First-principles data

[HSE06 with spin-orbit coupling] La2O2Te (P-3m1): calculated band gap E_g = 1.76 eV
[r²SCAN's bands fitted to HSE06's (with spin-orbit coupling)] arsenopyrite-type FeAsTe: band-gap energy of the bands employed, from HSE06 with spin-orbit coupling (SOC) = 1.47 eV